Computed values

| formula | space group | method | result |
|---|---|---|---|
| hexagonal Cd3Pt2Na | P6/mmm | r²SCAN | density 9.66 g/cm³; cohesive energy 2.88 eV/atom; states at Fermi level 0.289 per eV per atom |
| ZrTa2S6 | P-31m | r2SCAN+rVV10 | density 5.82 g/cm³; energy above competing phases 44 meV/atom; cohesive energy 5.93 eV/atom; states at Fermi level 0.42 per eV per atom |
| orthorhombic Re4YSi2 | Cmmm | r2SCAN+rVV10 | density 12.86 g/cm³; energy above competing phases 38 meV/atom; cohesive energy 7.04 eV/atom; states at Fermi level 0.64 per eV per atom |
| orthorhombic Bi2SnCs5P | Pnma | r2SCAN+rVV10 | density 5.10 g/cm³; energy above competing phases 14 meV/atom; cohesive energy 2.31 eV/atom |
| trigonal Pb4Mg | P-3m1 | r2SCAN+rVV10 | density 9.90 g/cm³; energy above competing phases 42 meV/atom; cohesive energy 2.85 eV/atom; states at Fermi level 0.53 per eV per atom |
| monoclinic Zr2Y2N3 | C2/m | r²SCAN | density 6.16 g/cm³; energy above competing phases 41 meV/atom; states at Fermi level 0.34 per eV per atom |
| tetragonal ZnLa2BaO5 | I4/mcm | r²SCAN | density 6.74 g/cm³; energy above competing phases -18 meV/atom; cohesive energy 5.91 eV/atom |
| rhombohedral CdSrO2 | R-3m | r²SCAN | density 6.49 g/cm³; energy above competing phases 23 meV/atom; cohesive energy 4.24 eV/atom |